First-principles data

Calculations on a bilayer of α-In2Se3 (fourfold side down) midway between AbBcA BaAcB and AbBcA CbBaC stacking (registry given bottom first, anions in caps) with rev-vdW-DF2 (remark: not checked against measurements; rough, as the gap is nearly or fully closed; a layer's own planes slip at some shifts, so it may keep its form only by symmetry) yield a potential step ΔV (upper minus lower vacuum) of -1882.5 mV. With HSE06-D3(BJ) on r2SCAN+rVV10 geometries, we obtain for 5L-WSe2 in the AbA/BaB/AcA/CbC/BcB stacking configuration (registry given bottom first, anions in caps) (remark: not checked against measurements) a potential step ΔV (upper minus lower vacuum) of -91.3 mV and a P_2D (out of plane, positive upward) of -0.808 pC/m. Calculations on an R-stacked bilayer of trigonal prismatic MoS2 with the top-layer anions directly above the bottom-layer metal atoms (layers pressed together at 0.5 GPa, registry given from bottom to top, anions as capital letters) with HSE06-D3(BJ) on r2SCAN+rVV10 geometries (remark: not checked against measurements) yield a potential step ΔV (upper minus lower vacuum) of -57.1 mV.